DFT results

At the RPBE//rev-vdW-DF2 level, the decomposition of surface-bound HCHO to surface-bound CH$_{2}$ and O on Mo(110) with 6.2 coadsorbed I atoms per nm² (cell cross-section 1.12 nm^2) shows an intrinsic activation energy of the surface step, from the adsorbed reactant of 0.43 eV, an activation barrier for the back reaction starting from separately adsorbed products of 2.16 eV and a transition-state destabilisation relative to the clean surface, both energies referenced to the gas (positive = less stable) of 1.26 eV.